Q: What does ωB97M-V/C-PCM//B3LYP-D4 give for the aqueous cleavage of the Si-O bond of Si(OH)3-OSi(OH)2F (a cluster model of SiO2) by acid hydrolysis with H3O⁺ (3 further explicit waters, etchant at 1 mol/L, associative path) (remark: this method missed its lab check; a structure keeps a stray imaginary mode; probably too high, as the hydronium must stay beside the bond)?
A: The Gibbs energy of activation at 25 °C taken as the largest increase from the reactants or any preceding minimum is 93.1 kJ/mol and the log10 of the Eyring rate constant per bond (s⁻¹) at 25 °C and 1 M etchant is -3.5.

Task: estimate the ωB97M-V/C-PCM//B3LYP-D4 result for the aqueous cleavage of the Si-O bond of SiF-O at a corner of the prism Si6O9, on the edge between its two triangles, whose other corners bear H (a cluster model of SiO2) by H3PO4 (3 further explicit waters, etchant at 1 mol/L, an alternative to the lowest path found, associative path) (remark: this method missed its lab check).
Answer: Gibbs energy of activation at 25 °C taken as the largest increase from the reactants or any preceding minimum 84.2 kJ/mol